H⁻ + B(OH)2⁺ ion-pair channel of gas-phase BH(OH)2 under electron impact / B2GP-PLYP-D3(BJ)//ωB97X-D3(BJ) (remark: not checked against measurements) / thermochemical threshold energy at 0 K: 10.68 eV
indium gallium zinc oxide (InGaZnO4) in P2/m, complex formed by an Al-for-Ga substitution and an O self-interstitial (Al_{Ga}–O_{i}), Ga and Zn ordered in rows, charge +2, C1 symmetry, local vibrational mode: the 4th highest of 5, mostly of atoms other than the defect's O and Al / r2SCAN (remark: may lie within the host's longitudinal optical band) / share of the mode's kinetic energy (on an O 1.82 Å from the defect's Al): 0.40 / share of the mode's kinetic energy (on a nearby O): 0.21 / share of the mode's kinetic energy (on an O 1.77 Å from the defect's Al, the higher in share of 2 such): 0.13 / share of the mode's kinetic energy (on an O 1.77 Å from the defect's Al, the lower in share of 2 such): 0.12 / share of the mode's kinetic energy (on the defect's Al): 0.04
amorphous SiO2 surface bearing 4.1 OH groups per nm², H2 adsorbed on a full inhibitor layer of HCOOH (bound by HCOOH + OH* → CHO2* + H2O; 4.1 per nm²), supercell area 1.45 nm², p_gas = 10 Pa / transition-state theory on ωB97M-V//r2SCAN+rVV10 (remark: r2SCAN+rVV10 missed its lab check on layers' densities and losses; one patch of a glass that a learned potential made; the slab has a lower form) / log10 of the equilibrium fractional coverage by the intact molecule, ignoring reactions (250 °C): -7.5
InNbS2 in P-6m2, r2SCAN structure / PBEsol / mean Fermi velocity: 5.05 ×10⁵ m/s
gas-phase reaction SiHBr3 → SiBr2 + HBr / CCSD(T)//PBE0-D3(BJ) (remark: the same calculation in ωB97M-V missed its lab check on main-group barriers) / activation enthalpy at 298 K (one step): 257.7 kJ/mol
Pt substituting for one Mo atom 2.3 Å beneath the stepped Mo(321) surface / BEEF-vdW on rescaled rev-vdW-DF2 geometries (remark: the same calculation in rev-vdW-DF2 missed its lab check on pure metals) / substitution energy (Pt taken from solid Pt, Mo returned to solid Mo): 0.73 eV / segregation energy (from the like site 4.0 Å deep, negative if this site is favored): 0.39 eV
gaseous Hf(iPr)(OMe)2, name: isopropyldimethoxohafnium / ωB97M-V//ωB97X-D3(BJ) (remark: not checked against measurements) / adiabatic ionization energy (the cation is rearranged): 5.46 eV
amorphous Si3N4 surface with 4.3 NH2 nm⁻² and 4.3 NH nm⁻², MoCl5 adsorbed on a full inhibitor layer of pivalic acid (bound by tBuCOOH + NH2* → C5H9O2* + NH3; 3.4 per nm²), less one molecule per cell,, supercell area of 1.16 nm² / transition-state theory on HSE06-D3(BJ)//r2SCAN+rVV10 (remark: not checked against measurements; one patch of a glass that a learned potential made; the slab has a lower form; with estimated vibrations) / Arrhenius activation energy of molecular desorption (400 °C): 1.15 eV / log10 of the rate constant of molecular desorption in s⁻¹ (250 °C): 8.0 / log10 of the rate constant of molecular desorption in s⁻¹ (400 °C): 10.5 / log10 of the rate constant of molecular desorption in s⁻¹ (550 °C): 12.0